Computed values

We ran PBEsol on B2 CoTi(110) surface (#221) (10.5 Å thick) and found that its magnetization M is 0.10 μB/atom.

When AlZnScO4(11-20) surface (#160) (6.4 Å thick) is calculated with PBEsol, the ionization potential (IP) is 6.13 eV.